hydroxylated wurtzite ZnO(10-10) with 3.0 terminal OH, 3.0 bridging OH and 3.0 H2O per nm², surface O atom (bonded to 3 Zn, and to B of the adsorbate; 1.5 Å below the adsorbate-free surface's top heavy atom) beside the adsorbed product of the step O-H* + BCl3 → O-BCl2* + HCl, coverage 0.75 per nm² | r²SCAN+rVV10 (remark: the product may have lower forms) | minimum O–Zn bond length 2.05 angstrom | d_max(O–Zn) 2.08 angstrom | distance from surface O to the bonded B atom of the adsorbate 1.44 angstrom